Computed values

compound  symmetry  system  functional  result
AgCu3Ni2Sn2 intermetallic  Amm2, no. 38  under an applied pressure of 12 GPa  DFT (LDA)  DOS within ~0.2 eV of E_F 0.390 states/eV per atom
Hg3S2Se  C2  -  PBE+D3  V/N 24.8 Å^3/atom
MnFe5Ni6 intermetallic  P4/mmm, no. 123  -  MACE-MPA-0 (machine-learned potential)  lowest q = 0 optical phonon frequency ν_opt (minus sign if imaginary) 55.69 cm^-1
Co3Cu3Sn2 intermetallic  R-3m, no. 166  -  DFT (LDA)  DOS within ~0.2 eV of E_F 1.113 states/eV per atom; spin polarization around the Fermi energy -60.89 %; largest on-site spin moment 1.367 Bohr magnetons